Calculated properties

At the SevenNet-0 (machine-learned potential) level, MnFePt<sub>2</sub>Ni<sub>4</sub> (P-4m2, #115) (2:2 superlattice) shows a volume per atom of 12.6 Å³ per atom. According to LDA, a sheet of PbAt2 (two layers, parallel, At over a deeper At) has an ionization potential (IP) of 6.03 eV. According to PBEsol, ordered ZnSe<sub>0.25</sub>Te<sub>0.75</sub> (R3m, #160) has a formation energy per atom of -0.45 eV atom⁻¹. At the PBEsol level, GdZn<sub>2</sub>Si<sub>2</sub> (I4/mmm, #139) shows a formation energy per atom of -0.42 eV atom⁻¹. At the HSE06 level, IrNi3 (Imm2) shows a calculated E<sub>g</sub> of 0.00 eV. According to PBEsol, ordered Hf<sub>0.5</sub>Zr<sub>0.5</sub>Nb (Cmm2, #35) has a formation energy per atom of 0.08 eV atom⁻¹. At the MACE-MPA-0+D3(BJ) (machine-learned potential) level, InGaAs2 (P3m1) (1 + 1 superlattice) shows a volume per atom of 25.9 Å³ per atom. At the TASK level, chalcopyrite copper aluminium diselenide (I-42d, #122) shows a hole effective mass m<sub>h</sub>* harmonically averaged over directions of 0.772 m_e. According to PET-OMAD-S (machine-learned potential), RhLi<sub>2</sub>Ga (P2<sub>1</sub>/m, #11) has an isotropic shear modulus μ (Hill approximation) of 29.79 GPa, a VRH-averaged elastic modulus E of 78.05 GPa, a largest normal-mode wavenumber at the simulation cell's Brillouin-zone center of 465.6 cm-1, a ν<sub>H</sub> of 0.310, an aggregate compressional wave velocity V<sub>P</sub> of 4.343 km s⁻¹ and a S-wave velocity of the polycrystalline material of 2.279 km s⁻¹. According to MACE-MPA-0+D3(BJ) (machine-learned potential), rock-salt SrO (Fm-3m) has a formation energy per atom of -3.00 eV atom⁻¹. Experimentally, it has a formation enthalpy of -592 kJ/mol (298 K). At the PBEsol level, SnSiO4 (I-4m2) (remark: doubtful) shows a hole effective mass m<sub>h</sub>* harmonically averaged over directions of 2.779 m_e. At the PBEsol+D3 level, Rb<sub>2</sub>CuAuC<sub>4</sub> (P4/mmm, #123) (2:2 superlattice) shows a calculated E<sub>g</sub> of 1.76 eV. According to r2SCAN, ordered Si<sub>0.5</sub>Ge<sub>0.5</sub>O<sub>2</sub> (I-4, #82) (3:3 superlattice) (remark: doubtful) has a hole effective mass m<sub>h</sub>* harmonically averaged over directions of 5.285 m_e. At the PBEsol level, ordered Mo<sub>0.5</sub>W<sub>0.5</sub>BO<sub>4</sub> (P-4, #81) (2:2 superlattice) shows a formation energy per atom of -1.95 eV atom⁻¹. According to AM05, MnRhZn2 (P4/mmm) has a density of states within about 0.4 eV of the Fermi energy of 0.603 states/eV per atom, a DOS spin polarization near E<sub>F</sub> of -46.55 % and a largest single-site spin moment (m<sub>max</sub>) of 3.567 μ_B. At the HSE06 level, KNaPo (P4/nmm) shows a median of the energy distribution of optical transitions of 4.994 eV. At the PBEsol level, MgZn₃Hg₂TeSSe₄ (Cm) (1 + 1 superlattice) shows a formation energy per atom of -0.53 eV atom⁻¹. At the MACE-MPA-0 (machine-learned potential) level, Ni<sub>3</sub>Au (C2/m, #12) shows a formation energy per atom of 0.13 eV atom⁻¹. According to PBEsol, CsZnP (P6<sub>3</sub>/mmc, #194) has a Debye temperature from elastic constants of 259.5 K. At the PET-OMat-S (machine-learned potential) level, ordered TiIrSi<sub>0.5</sub>Ge<sub>0.5</sub> (P-6m2, #187) shows a formation energy per atom of -0.80 eV atom⁻¹. According to r2SCAN+rVV10, nickel digermanide (NiGe<sub>2</sub>) (Pnnm, #58) has a formation energy per atom of -0.09 eV atom⁻¹. At the RPA@r2SCAN level, TaRuSi (P-6m2, #187) shows a formation energy per atom of -0.50 eV atom⁻¹. According to PBEsol, ordered KSn<sub>0.5</sub>Ge<sub>0.5</sub>As<sub>0.5</sub>Sb<sub>0.25</sub>P<sub>0.25</sub> (Pm, #6) (2:2 superlattice) has a volume per atom of 29.5 Å³ per atom. At the PBEsol level, Fe<sub>3</sub>Co<sub>3</sub>Ni<sub>2</sub> (P2/c, #13) (2:2 superlattice) shows a density of states within about 0.4 eV of the Fermi energy of 1.091 states/eV per atom, a DOS spin polarization near E<sub>F</sub> of -42.53 % and a largest single-site spin moment (m<sub>max</sub>) of 2.495 μ_B.